DFT results

Within DFT (r2SCAN), a neutral interstitial B atom in Zr3RhCu2Al3 in No. 157 (27-atom cell) is found to have a max. displacement of host atoms of 0.273 Å.
A neutral interstitial H atom in TiSn4Se10 in No. 164 (45-atom cell) was studied in r²SCAN+D3(BJ), where its max. displacement of host atoms equals 0.315 Å.